α-cristobalite SiO2(101) with 4.9 single silanols per nm², O atom (in C6H16O4V; bonded to C and V; accepting an H bond from O; one of 2 alike) of the adsorbed product of the step O-VO(OiPr)2* + H2O → O-V(OH)2(OiPr)2* (earlier: VO(OiPr)3 binds at O-H and loses OiPr as iPrOH), coverage 0.61 per nm² by r2SCAN ΔSCF on r2SCAN+rVV10 geometries (remark: its lab check passed, but had no case like this; the product may have lower forms) => O 1s core ionization energy (relative to the vacuum level of the surface with no adsorbate, calibrated using one experimental peak) 537.37 eV, O 1s core-level shift with respect to the substrate line -0.60 eV, O 1s initial-state shift vs. the substrate line 0.73 eV, relaxation contribution to the O 1s chemical shift with respect to the substrate peak -1.33 eV